Computed values

rhombohedral aluminum monosulfide (AlS) (R3m, no. 160) (temperature: 500) was studied in Boltzmann equation in r2SCAN+D4, where its direction-averaged lattice contribution to the thermal conductivity at 500 K from Boltzmann transport theory at the r2SCAN level equals 22.13 W m-1 K-1, its lattice thermal conductivity along the least conductive direction at 500 K (BTE, r2SCAN) equals 1.35 W m-1 K-1, its max-to-min anisotropy ratio of the phonon thermal conductivity at 500 K from r²SCAN BTE calculations equals 24.17, its average relative linewidth ⟨Γ/ω⟩ at 500 K from the r2SCAN phonon Boltzmann equation equals 1.11 % and its coherence fraction κ_C/(κ_P + κ_C) at 500 K from r2SCAN BTE calculations equals 0.31 %.